Simulation summary

## Ti<sub>5</sub>Mo<sub>2</sub>C<sub>3</sub>N<sub>4</sub> (Imm2)
PET-OMAD-S (machine-learned potential) results
average volume per atom: 9.6 Å³ per atom

## Sr<sub>2</sub>HfZrO<sub>6</sub> (I4/m), biaxial ε<sub>∥</sub> = +0.8%, (001) plane
HSE06 results
theoretical lowest direct bandgap: 5.514 eV

## BaCaNb2O6 (P4/mmm), -4.5% biaxial strain in the (001) plane, other dimensions held
revPBE results
remark: doubtful
average DOS within approximately ±0.2 eV of the Fermi level: 0.239 states/eV per atom

## HgCd<sub>2</sub>SSe<sub>2</sub> (Imm2)
PET-OMat-S (machine-learned potential) results
average volume per atom: 28.9 Å³ per atom

## GeSi<sub>2</sub>O<sub>6</sub> (C222), biaxial ε<sub>∥</sub> = -1%, (001) plane
PET-OMat-S+D3(BJ) (machine-learned potential) results
total energy per atom referenced to zero strain: 0.997 meV/atom
average in-plane stress (σ<sub>xx</sub> + σ<sub>yy</sub>)/2 (tensile > 0): -1.102 GPa

## CaSrTa<sub>2</sub>O<sub>6</sub> (P4/mmm)
r2SCAN results
E<sub>form</sub>: -3.06 eV per atom

## bismuth telluride, two-dimensional crystal, biaxial strain ε<sub>∥</sub> = +1%
SCAN results
theoretical lowest direct bandgap: 1.350 eV

## In<sub>8</sub>SeS<sub>7</sub> (P3m1), under an applied pressure of 0.5 GPa
PBE0@PBE results
theoretical lowest direct bandgap: 2.091 eV

## chromium trioxide (Ama2), +3% [100] uniaxial strain, lateral dimensions fixed
LDA results
remark: doubtful
reciprocal of the direction-averaged inverse hole effective mass: 2.145 m0

## Fe<sub>5</sub>Ni (C2/m), under uniaxial strain of +2.4% in the [010] direction
MEAM (force field) results
average volume per atom: 11.7 Å³ per atom

## SnSiO<sub>4</sub> (Cc), applied [010]–[001] shear of +5.4%
PBE results
total energy per atom referenced to zero strain: 2.404 meV/atom
shear stress: 0.770 GPa

## ScInN2 (Cm)
PBE results
mean distance d<sub>avg</sub> of the 4 nearest atoms from the Sc site: 2.117 Å

## Sn<sub>3</sub>STe<sub>2</sub> (P-3m1), under uniaxial strain of -1% in the [0001] direction
PBE results
lowest ω<sub>opt</sub>(Γ) (< 0 if imaginary): -65.06 cm-1

## LaCoPtSi<sub>2</sub> (I-4m2)
PET-OMat-S (machine-learned potential) results
elastic modulus C<sub>44</sub>: 91.05 GPa

## TiWCu<sub>2</sub> (P4/mmm)
MACE-MPA-0 (machine-learned potential) results
remark: without LO-TO splitting
highest Γ-point phonon frequency: 198 cm-1

## PdPt<sub>3</sub>Si<sub>4</sub> (I4mm)
PBEsol results
remark: doubtful: it includes the strain energy of another functional's geometry
E<sub>form</sub>: -0.63 eV per atom

## LiNbO<sub>2</sub>S (Cc), biaxial ε<sub>∥</sub> = +1.5%, (001) plane
PBEsol results
total energy per atom referenced to zero strain: 2.409 meV/atom
average in-plane stress (σ<sub>xx</sub> + σ<sub>yy</sub>)/2 (tensile > 0): 2.121 GPa

## LiPSe2 (Cc)
PBE results
shortest interatomic distance involving Li: 2.747 Å

## L10 titanium aluminide, +2.4% (100) biaxial strain, out-of-plane dimension fixed
MACE-MPA-0 (machine-learned potential) results
lowest ω<sub>opt</sub>(Γ) (< 0 if imaginary): 202.6 cm-1

## TaTiN<sub>2</sub> (P4/mmm), biaxial ε<sub>∥</sub> = +1.6%, (001) plane
CHGNet 0.3.0 (machine-learned potential) results
total energy per atom referenced to zero strain: 3.952 meV/atom
average in-plane stress (σ<sub>xx</sub> + σ<sub>yy</sub>)/2 (tensile > 0): 3.996 GPa

## CdI2-type tin diselenide, biaxial ε<sub>∥</sub> = -1.2%, (0001) plane
revPBE+D3(BJ) results
lowest ω<sub>opt</sub>(Γ) (< 0 if imaginary): 130.2 cm-1

## AlBN<sub>2</sub> (Pmm2)
rev-vdW-DF2 results
theoretical VBM–CBM gap: 2.67 eV

## AuBiSeTe (R3m)
SCAN results
remark: doubtful
average DOS within approximately ±0.2 eV of the Fermi level: 0.042 states/eV per atom

## Sn<sub>2</sub>Cd<sub>2</sub>S<sub>3</sub>Te, two-dimensional crystal
rev-vdW-DF2 results
E<sub>form</sub>: -0.35 eV per atom